Crystal & Case & Method & Remark & Result \\
\hline
cleavage of adsorbed SiIOCH(CH$_2$N(CH$_3$)$_2$)(CH$_3$) into surface-bound 1-dimethylamino-2-propoxide and SiI on the nickel-terminated (100) face of delta-Ni$_2$Si (axes chosen so that b < a < c) & dmap: 1-dimethylamino-2-propoxide & rev-vdW-DF2 & this method missed its lab check; further bonds break past the saddle & reaction barrier measured from the adsorbed reactant 0.99 eV \\
polar Pca2₁ orthorhombic HfO$_2$ & (001) film, biaxial strain ε = -3%, uniform switching, tetragonal pathway & DFT (LDA) & the same calculation in r2SCAN+rVV10 missed its lab check; real films switch at far lower fields & intrinsic switching field from the maximum slope of the energy path, forward 20.8 MV/cm; intrinsic coercive field for backward switching, from the steepest slope of the energy path 20.6 MV/cm \\
an isolated pair of neutral Cl and Fe atoms & lowest electronic state found, positive if the Fe end is positive & scalar-relativistic r2SCAN & - & electric dipole moment at an internuclear distance of 0.5 Å 0.65 D; electric dipole moment at an internuclear distance of 0.6 Å 2.66 D; electric dipole moment at an internuclear distance of 0.7 Å 4.18 D; electric dipole moment at an internuclear distance of 0.8 Å 3.18 D; electric dipole moment at an internuclear distance of 0.9 Å 2.36 D; electric dipole moment at an internuclear distance of 1 Å 0.45 D \\
a-InGaZnO$_4$ obtained at a quenching rate of 270 K ps⁻¹ & O atom (bonded to 1 In, 1 Ga and 1 Zn at 1.91 to 2.05 Å), no defects, quench #8 & HSE06 on r2SCAN geometries & such values missed their lab check; a learned potential made the glass & ¹⁷O quadrupolar coupling constant C_Q 5.16 MHz \\
clean Cu(111) surface & F atom (bonded to 3 Cu of the surface) of reacted GeF4 (split into F3Ge (on Cu) and F (on Cu)), areal coverage of 1.14 per square nanometer & r2SCAN ΔSCF on r2SCAN+rVV10 geometries & not checked against measurements; other products may be lower & F 1s XPS chemical shift referenced to F bonded to Ge in the free GeF$_4$ molecule after addition of the adsorbate-free surface's work function -5.93 eV; initial-state term of ΔE$_B$(F 1s) relative to F attached to Ge in GeF$_4$ gas, after adding the work function Φ of the adsorbate-free surface -1.79 eV; final-state effect on the F 1s core-electron binding energy shift from F bonded to Ge in gaseous GeF$_4$, with energy scales aligned by adding the adsorbate-free surface's work function -4.14 eV \\
bare (010) surface of α-MoO$_3$ & ligand transfer O* + NbF5 → O-NbF4* + F*, which hands F to a top Mo atom (originally bonded to 6 O), lateral cell area of 1.29 nm² & r2SCAN+rVV10 & not checked against measurements; the slab may be too thin & adsorption energy before reaction (negative if bound) -0.72 eV; energy of the product relative to the separated reactants -0.10 eV; energy of reaction at the most stable site found, referenced to the separated reactants -0.19 eV \\
conversion of surface-bound cyclo[C(C(CH)(CH$_3$))CHCHC(CH$_3$)CHCH] to cyclo[C(C(CH)(CH$_3$))CHCHC(CH$_2$)CHCH] by O adatoms, with OH* as co-product, on Ru(10-11) & - & optB88-vdW//rev-vdW-DF2 & the same calculation in rev-vdW-DF2 missed its lab check & energy barrier measured from the isolated adsorbed reactants 1.29 eV \\
substrate-free ZrO$_2$ film with a thickness of 6 cation layers, cut parallel to the (001) plane of the polar Pca21 crystal & 1×2 slab, polar c axis, 3 added F⁻ at the positive face and as many F on O sites at the negative face per 53 Å² cell & LDA on r2SCAN+rVV10 geometries & not checked against measurements; includes the effect of the field from its faces' net charge & excess energy normalised to surface area, averaged over both sides, taking the crystal and free HF and H$_2$O at 0 K as zero 0.553 J m-2; energy measured from bulk monoclinic (P21/c) and reservoirs of free HF and H$_2$O at 0 K 193.7 meV per cation \\